Within HSE06+D3(BJ), rhombohedral carbon dioxide (#167) (pressurized to 2 GPa) is found to have a frequency of the lowest Γ-point optical mode (negative values denote imaginary frequencies) of 36.67 1/cm.
monoclinic NaICl2 (#15) was studied in DFT-PBEsol, where its conduction-band effective mass equals 0.90 m0.